First-principles data

non-crystalline In-Zn oxide of metal composition In:Zn = 1:3, In atom (bonded to 5 O; 2.45 Å from the defect) at interstitial H (charge -1; as a hydroxyl; nearest metals In at 2.4 Å, In at 2.5 Å, Zn at 2.6 Å, Zn at 2.8 Å and In at 3.0 Å) by LAK on r2SCAN geometries (remark: such values missed their lab check, which had only other elements; a learned potential made the glass; it may ionize in a larger cell; metals trap two of the electrons, and in HSE06 such forms are almost never as stable as charge +1) -> quadrupole coupling C_Q of ¹¹⁵In -163 MHz
hydrolytic cleavage of the silicon–nitrogen bond of the SiCN model compound SiF₃-N(CH₃)₂ by H2O in an aqueous medium, in pure water, 3 extra waters treated explicitly, associative pathway other than the most favorable one found by r2SCAN-D4/SMD//B3LYP-D4 (remark: this method missed its lab check; a structure keeps a stray imaginary mode; ωB97M-V's Si-N barriers are far below those from measured etch rates) -> Gibbs energy barrier at 25 °C (largest rise from the reactants or any minimum reached first) 50.0 kJ/mol
4H-SiC in P63mc, Sc on Si's site next to interstitial O, 4H polytype, charge +1, spin 1, on the quasi-cubic site of Si, about C1 symmetry, nucleus: C with 3 Si at 1.85 to 1.88 Å and 1 Sc at 2.13 Å, 3.68 Å from the atom with the most spin by r2SCAN on HSE06 geometries (remark: the ground state is unsure; in a test radical the isotropic part was over 25% off the all-electron value) -> isotropic ¹³C hyperfine coupling a 35.6 MHz, axial ¹³C hyperfine coupling b (A∥ = a + 2b) 21.6 MHz
gaseous GeBr3, name: tribromogermyl radical by binary-encounter-Bethe (BEB) theory on G0W0 levels//ωB97X-D3(BJ) (remark: this method missed its lab check) -> peak total electron-impact ionization cross section 16.3 Å²
isolated Ti adatom at the A step of stepped Zr(0001) (square microfacet) by transition-state theory on r2SCAN+rVV10 with PBEsol's prefactor (remark: this method missed its lab check on barriers; functionals disagree on its spin; the slab's magnetism may be an artefact) -> rate per path of hopping along the step's foot (25 °C) 99000 s⁻¹, rate per path of hopping along the step's foot (100 °C) 3.4e+06 s⁻¹, rate per path of hopping along the step's foot (250 °C) 1.9e+08 s⁻¹, rate per path of hopping along the step's foot (400 °C) 1.8e+09 s⁻¹
Ni₂Al₃ in P3̄m1, Brᵢ migration, kick-out configuration with Br in place of Ni at the energy minimum, transport in the fastest direction, lying within the (001) plane by r2SCAN + harmonic transition-state theory (remark: not checked against measurements; the lowest interstitial has a host atom off its site, which may take a high barrier to reach; one saddle of the network is mostly a move of host atoms, with an assumed prefactor; most of the impurity would be trapped at vacancies, so a measured diffusivity would be lower; reaching this path from the most stable site may cost more) -> log10 of the diffusivity in m²/s (100 °C) -21.1, log10 of the diffusivity in m²/s (400 °C) -14.9, log10 of the diffusivity in m²/s (800 °C) -12.1, activation energy of diffusion (Arrhenius slope at 400 °C) 1.03 eV, log10 of the diffusion prefactor D0 in m²/s (400 °C) -7.2
iron atom replacing molybdenum next to a missing selenium atom in a free-standing 2H-MoSe₂ monolayer by rev-vdW-DF2 (remark: its spin or shape changed in this method; such values missed their lab check) -> transition level above valence band (-1/-2) 2.43 eV, transition level below conduction band (-1/-2) -0.94 eV, transition level relative to the vacuum level (-1/-2) -3.10 eV
hydroxylated α-Al2O3(1-102), with 4.1 terminal OH and 4.1 bridging OH per nm², after adsorbing 3.3 HCl per nm², reaction HCl(g) → HCl(surface, split or whole), 1.22 nm² cell by r2SCAN+rVV10 (remark: not checked against measurements; the starting surface has a lower form) -> mean reaction energy (from zero up to this coverage) -2.11 eV, mean reaction energy (from 1.6 per nm² up to this coverage) -1.90 eV
Ge(001)-(2×1)-H surface, reaction H* + H* → H2(g) (recombinative desorption) at neighbouring atoms of two dimers in one row (Ge-H and Sn-H), surface supercell of 2.56 nm² by transition-state theory on HSE06-D3(BJ)//r2SCAN+rVV10 (remark: r2SCAN+rVV10 missed its lab check on barriers) -> log10 of the rate constant of crossing the barrier in s⁻¹ (300 °C) 0.9, log10 of the rate constant of crossing the barrier in s⁻¹ (400 °C) 2.7, log10 of the rate constant of crossing the barrier in s⁻¹ (500 °C) 4.1
hydroxylated MgO(111) surface (13.1 bridging OH per nm²) after substitution of 13.1 OH per nm² with Br, cell area 0.92 nm² by r2SCAN+rVV10 (remark: a rebuilt layer, which a real surface needn't reach; from a provisional projection) -> mean ICOHP of the intact back bonds to O before the modification (surface Mg bonded to 3 Br of the added atoms) -1.35 eV, mean ICOHP of the intact back bonds to O after the modification (surface Mg bonded to 3 Br of the added atoms) -1.47 eV
reaction Cu(hfac)(cod)* → Cu(cod)* + hfac* on Al/Cu-terminated θ-CuAl2(101), cod: 1,5-cyclooctadiene, hfac: hexafluoroacetylacetonate by RPBE//rev-vdW-DF2 (remark: this method puts whole depositions too far uphill; the surface itself rearranges) -> reaction energy (each species adsorbed separately) -0.13 eV
O vacancy decorated with 2 H atoms in the interfacial region of orthorhombic Hf₀.₅Zr₀.₅O₂(100) on amorphous SiO₂, 5.9 Å deep in the o-phase Hf₀.₅Zr₀.₅O₂, relative to interface 1 by HSE (remark: one site in one model; a broken-symmetry spin state) -> net spin moment (charge state -2) 0.00 μB, largest Hirshfeld spin of one atom, on Zr (charge state -2) -0.42 μB